Calculated properties

| Formula | Symmetry | Method | Remark | Result |
|---|---|---|---|---|
| HfTeSe | C2/m | PBEsol | doubtful: it includes the strain energy of another functional's geometry | heat of formation -1.06 eV/atom |
| MgInAlTe₄ | I4̄, no. 82 | PBE0-1/3 | - | calculated E_g (direct) 3.484 eV |
| Y2N | I41/amd | HSE06 | - | mean atomic volume 20.7 Å³ per atom |
| AgAlSnSe₄ | I4̄, no. 82 | r²SCAN | - | lowest zone-center optical phonon frequency (negative if imaginary) 45.83 cm^-1; mean electronic dielectric constant ε_∞ 6.921; n_∞ (orientational average) 2.631 |